Simulation summary

Q: What does r2SCAN meta-GGA give for 4Hb-Se₂Ta?
A: The DOS near EF (about ±0.4 eV) is 0.525 states/eV per atom.

Q: What does r2SCAN+SOC give for a substitutional Ru impurity at the Rh site (site 2 of 3) in orthorhombic As₃MgRh₄Sr₂ (space group C222) (1 in 12) (remark: doubtful: it includes the strain energy of another functional's geometry)?
A: The substitution energy E_sub is 0.37 eV.

Task: estimate the HSE06 hybrid DFT result for the (110) surface of CaMg2Y3 (space group P4/mmm) (7.9 Å film).
Answer: electron work function 3.26 eV

Task: estimate the DFT-LDA result for BaTiO3 (space group C2/c).
Answer: calculated band-gap energy 4.15 eV
As measured, BaTiO3 (tetragonal, P4mm) has a band gap of 3.2 eV (approximate).

Q: What does BEEF-vdW give for a substitutional Ra impurity at the Cs site in cubic Cs₂F₆KMo (space group Fm3̄m) (1 in 6) (remark: doubtful: it includes the strain energy of another functional's geometry)?
A: The substitution energy E_sub is 0.86 eV.

Task: estimate the HSE06+D3(BJ) result for a substitutional Cl impurity at the Se site (site 4 of 4) in hexagonal Mo₂NbSe₈V (space group P6̄m2) (1 in 24).
Answer: maximum local spin moment 1.187 μB

Task: estimate the r2SCAN meta-GGA result for FrAuCl3 (space group I4/mmm).
Answer: lattice constant a 7.575 Å and c-axis lattice parameter 11.05 Å

Q: What does r2SCAN+D3(BJ) give for a (010)-oriented monoclinic In₄La₃Mg₂ surface (space group C2/m) (9.9 Å film) (remark: doubtful: it includes the strain energy of another functional's geometry)?
A: The γ_surf is 1.11 J/m^2.

Q: What does r2SCAN meta-GGA give for a substitutional Pb impurity at the Al site (next to 12 Ag) in triclinic Ag₇Al₃ (space group P1̄) (1 in 9)?
A: The substitution energy E_sub is 0.77 eV.

Task: estimate the r2SCAN+rVV10 result for a (112̄0)-oriented trigonal CoFeNi₂ surface (space group P3̄m1) (7.4 Å film).
Answer: electron work function 4.31 eV

Q: What does HSE06 hybrid DFT give for a substitutional Hg impurity at the Ga site in tetragonal ordered In₀.₂₅Ga₀.₅Al₀.₂₅Sb (space group P4̄2m) (1 in 8)?
A: The calculated maximum bandgap in the neighbourhood of the Fermi energy is 0.637 eV and the calculated HOMO-LUMO energy gap ΔEHL is 0.000 eV.

Task: estimate the HSE12 result for a (100)-oriented monoclinic AlNi₅Pt₆ surface (space group C2/m) (19.4 Å film).
Answer: total magnetic moment per atom 0.66 μB/atom